DFT results

Within DFT (r2SCAN), the Σ25 (430)[001] symmetric tilt grain boundary in bcc Mo is found to have a nearest-neighbor Mo-Mo distance (shortest) of 2.44 Å.